DFT results

## Mg4CBr4 in I4/mmm, tetragonal, at 3 gigapascals
PBE results
remark: doubtful
orientationally averaged effective hole mass (harmonic average): 0.415 mₑ

## indium scandium oxide (InScO3) in R-3c, rhombohedral
r²SCAN results
orientationally averaged effective hole mass (harmonic average): 0.829 mₑ

## NbS2Cl2 in C2/m, monoclinic, uniaxial strain ∥ [100]: -0.8%
LDA results
remark: doubtful
orientationally averaged effective hole mass (harmonic average): 1.928 mₑ

## tin platinum sulfide (SnPtS4) in C2/m, monoclinic, uniaxial strain ∥ [001]: +1.5%
PBE+D3(BJ) results
orientationally averaged effective hole mass (harmonic average): 0.773 mₑ
strain energy per atom: 1.902 meV/atom
σ (uniaxial, tension positive): 1.981 GPa

## Sc4InN5 in Immm, -1.2% uniaxial strain along [001]
r²SCAN results
orientationally averaged effective hole mass (harmonic average): 0.513 mₑ
strain energy per atom: 2.075 meV/atom
σ (uniaxial, tension positive): -4.468 GPa

## GeSiP2 in P3m1, at 0.5 GPa
rVV10 results
orientationally averaged effective hole mass (harmonic average): 0.430 mₑ

## CsKGe2Br6 in Pm, monoclinic, uniaxial strain ∥ [100]: -2%
PBEsol results
remark: doubtful
orientationally averaged effective hole mass (harmonic average): 1.822 mₑ

## CdZn3Te4 in Cm, -0.75% biaxial strain in the (001) plane
PBEsol results
orientationally averaged effective hole mass (harmonic average): 0.180 mₑ
strain energy per atom: 0.855 meV/atom
average of the two in-plane principal stresses (tension taken as positive): -0.547 GPa

## lutetium yttrium scandium oxide (Lu2YSc3O9) in P3m1, trigonal, (0001) in-plane biaxial strain of +3%, no out-of-plane cell relaxation
r²SCAN results
orientationally averaged effective hole mass (harmonic average): 1.032 mₑ
strain energy per atom: 26.48 meV/atom
average of the two in-plane principal stresses (tension taken as positive): 11.44 GPa

## BaSrHfSnO6 in Pmmm, orthorhombic, uniaxial strain ∥ [010]: +1.6%
PBE results
remark: doubtful
orientationally averaged effective hole mass (harmonic average): 1.215 mₑ

## barium calcium tin oxide (Ba7CaSn8O24) in Pm-3m, cubic
PBEsol results
orientationally averaged effective hole mass (harmonic average): 0.973 mₑ

## rhombohedral BiAlO3, +2.4% [0001] uniaxial strain, lateral dimensions fixed
vdW-DF2 results
orientationally averaged effective hole mass (harmonic average): 2.027 mₑ

## SnWO5 in Cc
MS2 results
remark: doubtful
orientationally averaged effective hole mass (harmonic average): 7.658 mₑ

## corundum-type In2O3 in R-3c, rhombohedral, biaxial ε∥ = +3.6%, (0001) plane
PBEsol results
remark: doubtful
orientationally averaged effective hole mass (harmonic average): 2.414 mₑ

## strontium zirconium tin oxide (Sr2ZrSnO6) in I4/m, tetragonal
PBEsol results
remark: doubtful
orientationally averaged effective hole mass (harmonic average): 2.286 mₑ

## TmVO4 in I41/amd, +2% uniaxial strain along [110]
r²SCAN results
remark: doubtful
orientationally averaged effective hole mass (harmonic average): 7.955 mₑ

## scandium gallium aluminum oxide (Sc2GaAlO6) in R3, rhombohedral, biaxial ε∥ = -1.5%, (0001) plane
LDA results
remark: doubtful
orientationally averaged effective hole mass (harmonic average): 1.698 mₑ

## H2HgGeO4 in Pmc21, orthorhombic, keeping the H2HgSiO4 lattice
SCAN results
remark: doubtful: a control may not isolate what it is meant to, or may not be quite as described
orientationally averaged effective hole mass (harmonic average): 1.728 mₑ

## scandium gallium arsenide (ScGaAs2) in P3m1, trigonal
RPBE results
orientationally averaged effective hole mass (harmonic average): 0.219 mₑ

## Sn4S5Se3 in Cm, -3% biaxial strain in the (001) plane, other dimensions held
LDA results
remark: doubtful: the gap is so narrow that the bands may be inverted
orientationally averaged effective hole mass (harmonic average): 0.593 mₑ

## Ba2TiSnO6 in Pmm2, at 6 GPa
PBE results
remark: doubtful
orientationally averaged effective hole mass (harmonic average): 1.091 mₑ

## yttrium indium aluminum nitride (YInAlN3) in Amm2, orthorhombic
LAK results
remark: doubtful
orientationally averaged effective hole mass (harmonic average): 0.621 mₑ

## Ga2Al2P3As in Amm2, +3.6% shear strain between [001] and [010]
SCAN results
orientationally averaged effective hole mass (harmonic average): 0.293 mₑ
strain energy per atom: 5.688 meV/atom
tangential stress: 2.385 GPa

## ordered PbSe0.4Te0.6 in C2/m, monoclinic, biaxial ε∥ = +1%, (001) plane
PBEsol results
orientationally averaged effective hole mass (harmonic average): 0.109 mₑ
strain energy per atom: 1.857 meV/atom
average of the two in-plane principal stresses (tension taken as positive): 0.948 GPa

## magnesium zirconium tin oxide (Mg4ZrSnO8) in P2/m, monoclinic
r²SCAN results
remark: doubtful
orientationally averaged effective hole mass (harmonic average): 2.413 mₑ

## Sn3S2Se4 in P3m1, trigonal
r2SCAN+D3(BJ) results
orientationally averaged effective hole mass (harmonic average): 0.636 mₑ

## KH2PO3Te in Cm, monoclinic, uniaxial strain ∥ [010]: +1.2%
SCAN results
remark: doubtful
orientationally averaged effective hole mass (harmonic average): 1.538 mₑ

## InGa3S4 in P3m1
rev-vdW-DF2 results
orientationally averaged effective hole mass (harmonic average): 0.356 mₑ

## cesium strontium bromide (CsSrBr3) in P1, triclinic
LDA results
remark: doubtful
orientationally averaged effective hole mass (harmonic average): 1.701 mₑ

## aluminum tantalum vanadium oxide (Al2TaVO8) in P2, monoclinic
PBEsol results
remark: doubtful
orientationally averaged effective hole mass (harmonic average): 1.235 mₑ

## TiO2 in P42/nmc, at 8 GPa
rSCAN results
remark: doubtful
orientationally averaged effective hole mass (harmonic average): 1.131 mₑ
lab value: TiO2 (anatase, I41/amd) at ambient pressure: hole mass = 0.8 m_e

## CsPbClBr2 in P4/mmm, -1.5% uniaxial strain along [100]
PBE results
orientationally averaged effective hole mass (harmonic average): 0.175 mₑ
strain energy per atom: 1.380 meV/atom
σ (uniaxial, tension positive): -0.707 GPa